Computed values

[r2SCAN+rVV10] unsupported (011) nanosheet comprising 12 cationic layers of orthorhombic Pca21-Hf0.5Zr0.5O2, bare faces, alternately stacked Hf and Zr planes, polar direction parallel to c (remark: not checked against measurements; it may have no barrier to the lower form; only metastable): mean cation Bader charge in cation layer 7 (counted from the polarization's positive face) = 2.67 e, mean cation Bader charge in cation layer 8 (counted from the polarization's positive face) = 2.67 e, mean cation Bader charge in cation layer 9 (counted from the polarization's positive face) = 2.67 e, mean cation Bader charge in cation layer 10 (counted from the polarization's positive face) = 2.67 e, mean cation Bader charge in cation layer 11 (counted from the polarization's positive face) = 2.65 e, mean cation Bader charge in cation layer 12 (counted from the polarization's positive face) = 2.61 e